Calculated properties

Within HSE06, cubic rhodium trifluoride [Fd-3m] is found to have a computed energy gap of 3.18 eV.